compound & case & theory & remark & mean energy change of the reaction on going from zero to this coverage [eV] \\
\hline
initially clean GaAs(110) after adsorption of 5.9 F atoms per nm² & reaction F(g) → F(surface), 1.35 nm² cell & rev-vdW-DF2//r2SCAN+rVV10 & r2SCAN+rVV10 missed its lab check on metals; a rebuilt layer, which a real surface needn't reach & -4.59 \\
reconstructed, initially clean β-Si$_{3}$N$_{4}$(0001) surface with 2.7 adsorbed H atoms per nm² & reaction 1/2 H2(g) → H(surface), 1.50 nm² cell & HSE06//r2SCAN+rVV10 & not checked against measurements; its edge-sharing tetrahedra may be unusually reactive & -1.45 \\
restructured C54 TiSi$_{2}$(001) with 3.8 Br nm⁻² adsorbed on the initially bare surface & reaction Br(g) → Br(surface), 1.57 nm² cell & RPBE//r2SCAN+rVV10 & not checked against measurements; a rebuilt layer, which a real surface needn't reach & -3.03 \\
initially bare α-Al2O3(1-102), after replacing 6.6 O per nm² by S & reaction O(surface) + 1/2 S2(g) → S(surface) + 1/2 O2(g), 1.22 nm² cell & rev-vdW-DF2//r2SCAN+rVV10 & not checked against measurements; a rebuilt layer, which a real surface needn't reach & 2.33 \\